Calculated properties

## In-Ag-Al compound InAg₆Al (P4/mmm, #123)
GAM results
cell volume per atom: 18.8 Å³/atom

## cobalt digermanide (CoGe₂) (C2/m, #12), ε_biax = +3% in the (001) plane
DFT (r2SCAN) results
cell volume per atom: 14.7 Å³/atom